Simulation summary

Crystal	Space group	System	Functional	Result
scheelite-type LuVO4 (001)	I41/a, tetragonal	film thickness 11.0 Å	r2SCAN	mean nearest-neighbour distance 1.811 angstrom; z_max − z_min of the slab's atomic positions 10.06 angstrom; shortest interatomic distance 1.701 angstrom
Co	-	(0001)-cut slab, approximately 14 Å thick, with Fe on the outermost Co sites	PBE	mean nearest-neighbour distance 2.477 angstrom; thickness t measured between outermost atomic centres 12.24 angstrom; nearest-neighbor distance between a substituted site and the rest of the film 2.546 angstrom
cubic TiS2 (001)	-	film thickness 7.4 Å	PBE	mean nearest-neighbour distance 2.349 angstrom; z_max − z_min of the slab's atomic positions 5.324 angstrom; shortest interatomic distance 2.310 angstrom
antifluorite Na2Te (311)	-	film thickness 8.7 Å	PBEsol	mean nearest-neighbour distance 2.934 angstrom; z_max − z_min of the slab's atomic positions 7.292 angstrom; shortest interatomic distance 2.834 angstrom
4H-SnS2	-	free-standing 2D crystal, 2L	PBE+D3(BJ)	mean nearest-neighbour distance 2.583 angstrom; thickness t measured between outermost atomic centres 8.827 angstrom; average spacing between neighboring layers 5.861 angstrom
SrRh2Ge2 (101)	I4/mmm, tetragonal	film thickness 3.9 Å	PBE	mean nearest-neighbour distance 2.558 angstrom; z_max − z_min of the slab's atomic positions 3.310 angstrom; shortest interatomic distance 2.350 angstrom
B2 NiAl (110)	-	film thickness 8.0 Å	LDA	mean nearest-neighbour distance 2.406 angstrom; z_max − z_min of the slab's atomic positions 6.174 angstrom; shortest interatomic distance 2.360 angstrom
Tl2As2TiS6 (10-10)	P-3, trigonal	film thickness 5.7 Å	PBE	mean nearest-neighbour distance 2.440 angstrom; z_max − z_min of the slab's atomic positions 4.712 angstrom; shortest interatomic distance 2.271 angstrom
SnSb	-	(100) film, about 15 Å thick, with Ge for the outermost Sn	PBEsol	mean nearest-neighbour distance 2.921 angstrom; thickness t measured between outermost atomic centres 11.73 angstrom; nearest-neighbor distance between a substituted site and the rest of the film 2.829 angstrom
NbP	P-6m2	(11-20) surface, 6.6 Å film	r2SCAN	mean nearest-neighbour distance 2.472 angstrom; z_max − z_min of the slab's atomic positions 5.000 angstrom; shortest interatomic distance 2.444 angstrom
Hf5CN4	I4/m	(110) surface, 15.3 Å film	PBE	mean nearest-neighbour distance 2.206 angstrom; z_max − z_min of the slab's atomic positions 14.24 angstrom; shortest interatomic distance 2.068 angstrom
hcp Ag (11-20)	P63/mmc, hexagonal	film thickness 5.7 Å	PBEsol	mean nearest-neighbour distance 2.755 angstrom; z_max − z_min of the slab's atomic positions 4.083 angstrom; shortest interatomic distance 2.755 angstrom
LiTiO2 (001)	I41/amd, tetragonal	film thickness 8.4 Å	r2SCAN	mean nearest-neighbour distance 2.011 angstrom; z_max − z_min of the slab's atomic positions 6.399 angstrom; shortest interatomic distance 1.972 angstrom
CdSe (110)	Fm-3m, cubic	film thickness 12.0 Å	PBEsol	mean nearest-neighbour distance 2.704 angstrom; z_max − z_min of the slab's atomic positions 10.13 angstrom; shortest interatomic distance 2.672 angstrom
Hg2STe	R3m	(11-20) surface, 4.4 Å film	PBEsol	mean nearest-neighbour distance 2.545 angstrom; z_max − z_min of the slab's atomic positions 3.020 angstrom; shortest interatomic distance 2.463 angstrom
Pb4SnS4Se (100)	I4mm, tetragonal	film thickness 6.4 Å	PBE	mean nearest-neighbour distance 2.669 angstrom; z_max − z_min of the slab's atomic positions 4.295 angstrom; shortest interatomic distance 2.434 angstrom
CuAu-type NiPt (110)	-	film thickness 9.6 Å	PBE	mean nearest-neighbour distance 2.600 angstrom; z_max − z_min of the slab's atomic positions 7.642 angstrom; shortest interatomic distance 2.575 angstrom
hcp Zn (0001)	P63/mmc, hexagonal	film thickness 21.6 Å	PBEsol	mean nearest-neighbour distance 2.612 angstrom; z_max − z_min of the slab's atomic positions 19.05 angstrom; shortest interatomic distance 2.612 angstrom
Bi2Sb2SeTe5	Pm, monoclinic	free-standing 2D crystal, 2L	PBE+D3(BJ)	mean nearest-neighbour distance 2.984 angstrom; thickness t measured between outermost atomic centres 17.55 angstrom; average spacing between neighboring layers 10.04 angstrom
MoO2 (001)	Fd-3m, cubic	film thickness 4.1 Å	r2SCAN	mean nearest-neighbour distance 1.948 angstrom; z_max − z_min of the slab's atomic positions 2.472 angstrom; shortest interatomic distance 1.918 angstrom
Hg3ZnSe2Te2 (010)	Cm, monoclinic	film thickness 6.6 Å	PBEsol	mean nearest-neighbour distance 2.566 angstrom; z_max − z_min of the slab's atomic positions 4.944 angstrom; shortest interatomic distance 2.395 angstrom
HfTiB2 (100)	Pmn21, orthorhombic	film thickness 7.8 Å	PBEsol	mean nearest-neighbour distance 2.061 angstrom; z_max − z_min of the slab's atomic positions 6.450 angstrom; shortest interatomic distance 1.734 angstrom
WMoSe4	C2/m	sheet, 3 layers	PBE+D3(BJ)	mean nearest-neighbour distance 2.530 angstrom; thickness t measured between outermost atomic centres 16.15 angstrom; average spacing between neighboring layers 6.392 angstrom
InGaN2 (010)	Cm, monoclinic	film thickness 5.0 Å	PBEsol	mean nearest-neighbour distance 1.935 angstrom; z_max − z_min of the slab's atomic positions 3.627 angstrom; shortest interatomic distance 1.844 angstrom